Computed values

crystal	space group	system	measured	theory	calculated band gap [eV]
nickel	-	(111) thin film, about 14 Å thick, with Fe for the outermost Ni	-	DFT-LDA	0.0
lead zirconate	Amm2, #38	-	-	HSE06@PBE	3.7
Ag6TlKSe4	Cm, #8	-	-	HSE03	1.0
ordered Hf0.5Zr0.5	R-3m, #166	(10-10)-oriented surface, 6.4 Å film	-	DFT (PBE)	0.0
PbSi9	R3m, #160	(11-20)-oriented surface, 4.0 Å film	-	DFT (PBE)	0.0
GaAl4Sb5	Imm2	(010) surface, 10.9 Å film	Al0.8Ga0.2Sb (alloy, F-43m): band gap = 1.49 eV (300 K, cast ingot, p-type 8.6e17 to 2.8e18 cm-3, optical)	PBE0@PBE	1.8
BiSbI2Br4	-	2D form	-	DFT (PBEsol)	2.4
ordered ZnS0.5Te0.5	R3m, #160	(11-20)-oriented surface, 8.1 Å film	bulk ZnS0.5Te0.5 (alloy): band gap = 2.36 eV	HSE06@PBE	2.8
InLa3	-	(111) thin film, about 9 Å thick	-	hybrid DFT (HSE06)	0.0
AlYScN3	P3m1, #156	(11-20)-oriented surface, 4.7 Å film	-	DFT (PBEsol)	0.6
ordered Ga0.5Al0.5As	Cm, #8	(010)-oriented surface, 4.0 Å film	-	HSE06@PBE	2.4
MoPI	P63mc, #186	2D form, 1 layer	-	r2SCAN+rVV10	0.0